Computed values

formula	symmetry	system	theory	remark	result
Ta2O5	Cmmm	(010) face, 13.1 Å film	optB88-vdW	doubtful: it includes the strain energy of another functional's geometry	surface formation energy 0.9 J m-2
ScTaRuFe	P4mm	-	SevenNet-l3i5 (machine-learned potential)	-	C44 44.66 GPa; Poisson's ratio (Hill) 0.352; polycrystalline longitudinal sound velocity 4.380 km/s; polycrystalline transverse sound velocity 2.094 km/s; elastic Debye temperature θD 281.2 K
C15 HfFe2	Fd-3m	Mn substituting for Fe, 1 in 16	PBE	-	a 6.995 angstrom; mean dopant–neighbour distance over the 6 closest atoms 2.480 angstrom; volumetric strain based on volume per atom 0.021 %
Pd	-	(001) film, about 14 Å thick, with Pt for the outermost Pd	revPBE	-	workfunction 5.5 eV
Li6VCl8	Fm-3m	neutral Cl vacancy (6-fold site), 30-atom cell, from the pure elements	LDA	-	formation energy 5.0 eV
TiSe	Pnma	neutral Se interstitial, 32-atom cell	r2SCAN	-	electronic DOS in a window of about ±0.4 eV centered on the Fermi energy 0.595 states/eV per atom
LiHS	Pmc21	neutral S vacancy (site 2 of 2), 24-atom cell	PBEsol	-	theoretical largest Eg near the Fermi energy 3.441 eV; theoretical HOMO-LUMO energy gap ΔEHL 3.441 eV
NbSeSBr2	P-1	free-standing 2D crystal, 2 layers	LDA	-	ionisation energy 5.2 eV
Ga3PAsSb	P3m1	(11-20) face, 4.1 Å film	BLYP	doubtful: it includes the strain energy of another functional's geometry	surface formation energy 0.2 J m-2
ordered InSe0.5S0.5	Pmn21	(100) face, 8.2 Å film	PBE0@PBE	-	theoretical Eg (direct) 2.835 eV
WMo3C4	Pmm2	neutral Mo vacancy (site 1 of 2), 32-atom cell	PBE	-	mean outward displacement of first-shell atoms from the defect site 0.106 angstrom; maximum host-atom displacement Δr_max 0.113 angstrom
Na2MoO4	I41/amd	Li substituting for Na, 1 in 8	r2SCAN	-	ΔE_sub -0.1 eV
ordered Si0.5Sn0.5	P3m1	Ga substitutional on Si (GaSi) (next to 1 Si and 3 Sn), 1 in 12	rSCAN	-	electronic DOS in a window of about ±0.4 eV centered on the Fermi energy 0.127 states/eV per atom
LiAsSe2	C2/m	(110) face, 16.3 Å film	HSE06+D3(BJ)	-	ionisation energy 5.3 eV
double perovskite Ba2NaOsO6	-	neutral O-site vacancy (VO), 30-atom cell, from the pure elements	r2SCAN	doubtful: it includes the strain energy of another functional's geometry	formation energy 2.6 eV
LuYTa2O8	C2	-	PBE0	-	theoretical largest Eg near the Fermi energy 6.526 eV; theoretical HOMO-LUMO energy gap ΔEHL 6.526 eV
ordered CdS0.5Se0.5	R-3m	(11-20) face, 5.9 Å film	PBE	-	workfunction 4.9 eV
CoNiSi2	Pmc21	(010) face, 17.5 Å film	LDA	-	electronic DOS in a window of about ±0.2 eV centered on the Fermi energy 0.436 states/eV per atom
ordered WS1.5Se0.5	Pmn21	free-standing 2D crystal, 1 layer	rev-vdW-DF2	-	orientationally averaged effective hole mass (harmonic average) 0.444 m₀
Ba2ZrNbO6	P4/mmm	-	PBE	-	V/N 15 Å³/atom
ordered Ta0.5Nb0.5Al3	C2/m	-	PBEsol	-	separation of the closest pair of atoms 2.704 angstrom
Sc5InN6	Cmmm	-	PBE	doubtful	orientationally averaged effective hole mass (harmonic average) 0.339 m₀
Al3BiAsSb	P3m1	Pb substitutional on Al (PbAl) (next to 1 As and 3 Sb), 1 in 12	HSE06	doubtful	total spin magnetic moment of the cell 0.000 μ_B; largest single-site spin moment (m_max) 0.000 μ_B
ordered WS0.25Se1.75	Cm	free-standing 2D crystal, 1 layer	rev-vdW-DF2	doubtful	conduction band minimum below the vacuum level 3.7 eV